{"compound": "amorphous TiO2 with 4.1 OH per nm²", "system": "reaction Ru(tmm)(CO)3 → Ru(tmm)(CO)2* + CO (Ru(tmm)(CO)3 = tricarbonyl(trimethylenemethane)ruthenium) at a full inhibitor layer of acetic acid (bound by AcOH + OH* → C2H3O2* + H2O; 4.1 per nm²), 1.46 nm² cell, gas at 10 Pa", "method": "transition-state theory on ωB97M-V//r²SCAN+rVV10", "remark": "not checked against measurements; an unconfirmed saddle; its electronic state is in doubt; one patch of a glass that a learned potential made; with estimated vibrations", "Arrhenius activation energy E_a with the adsorbed state as initial state, T = 250 °C [eV]": 1.71, "decadic logarithm of the rate coefficient in s⁻¹ for reaction out of the adsorbed state at 250 °C": -3.7, "log10(k_rev/s⁻¹) at 250 °C": 8.7, "decadic logarithm of the reaction probability per incident molecule at 250 °C": -14.2}
{"compound": "clean (110) surface of tungsten", "system": "reaction C6H9* + H2 → hexyne + H* at a full inhibitor layer of 3-hexyne (bound by hexyne → C6H9* + ½ H2; 3.4 per nm²), A = 1.48 nm², P = 10 Pa", "method": "transition-state theory on r²SCAN+rVV10", "remark": "this method missed its lab check on layers' densities and losses; a barrierless path may exist; a higher saddle may lie on the way; the saddle may be that of another motion", "Arrhenius activation energy E_a with the adsorbed state as initial state, T = 250 °C [eV]": 0.94, "lg(A/s⁻¹) for the forward reaction of the adsorbed reactant, T = 250 °C": 13.1, "decadic logarithm of the rate coefficient in s⁻¹ for reaction out of the adsorbed state at 250 °C": 4.1, "log10(k_rev/s⁻¹) at 250 °C": -1.9, "decadic logarithm of the reaction probability per incident molecule at 250 °C": -24.3}